Computed values

Crystal & Space group & Case & Functional & Remark & Result \\
\hline
ScAlO$_{3}$ & I4/mcm, tetragonal & - & DFT-r2SCAN & - & average electron effective mass 1.19 mₑ \\
ordered Hf$_{0.25}$Zr$_{0.5}$Ti$_{0.25}$O$_{2}$ & C222, orthorhombic & [100] axis strained uniaxially by -3% & rev-vdW-DF2 & doubtful & reciprocal of the direction-averaged inverse hole effective mass 3.095 mₑ \\
ordered InSe$_{0.75}$S$_{0.25}$ & P3m1, trigonal & - & HSE06@PBE & - & calculated bandgap 1.0 eV \\
Mn2AuZn & P4/mmm & +1% uniaxial strain along [110] & SevenNet-l3i5 (machine-learned potential) & doubtful: it relaxed to a cell whose proportions differ from the given one's by over 8% & V/N 16 Å³ per atom \\
AuCuSn2 & P-6m2 & -1% uniaxial strain along [1-100] & DFT-PBEsol & - & unit-cell edge length a 4.204 Å; unit cell dimension c 10.53 Å; volumetric mass density 10.19 g/cc; average nearest-neighbour interatomic distance 2.635 Å; minimum first-shell coordination distance d$_{min}$ of Au 2.620 Å; distance from gold to the furthest atom in its first coordination sphere 2.848 Å \\
Ga$_{4}$Sb$_{3}$Bi & Cm, monoclinic & Cm ordered phase, 46% dissimilar pairs & vdW-DF2 & - & calculated bandgap 0.0 eV \\
Ti4C3N & Pm-3m & - & DFT-PBEsol & - & density of states N(E) averaged over approximately E$_{F}$ ± 0.2 eV 0.221 states/eV per atom; Voigt–Reuss–Hill shear modulus 207.1 GPa; modulus of elasticity (Hill average) 497.0 GPa; C$_{11}$ 580.5 GPa; C$_{12}$ 124.0 GPa; C$_{44}$ 194.1 GPa \\
NaNiO$_{2}$ & P2$_{1}$/c, monoclinic & (001) plane strained biaxially by +1% & DFT-PBEsol & - & net spin moment 0.2 μ_B/atom \\
K$_{2}$TaSbO$_{6}$ & Fm$\bar{3}$m, cubic & - & DFT-PBEsol & - & average electron effective mass 0.36 mₑ \\
RhCoAl4 & P4/mmm & - & DFT-PBEsol & - & lowest zone-center optical phonon frequency (negative if imaginary) 150.3 cm⁻¹ \\
ordered Sc$_{0.625}$Al$_{0.375}$N & P2/m, monoclinic & Pm ordered phase, 46% dissimilar pairs & DFT-PBE & - & calculated bandgap 0.5 eV \\
ordered GeS$_{0.75}$Se$_{1.25}$ & C2, monoclinic & ε$_{biax}$ = +2% in the (001) plane, all other strains zero & PBE0@PBE & - & calculated bandgap 3.4 eV \\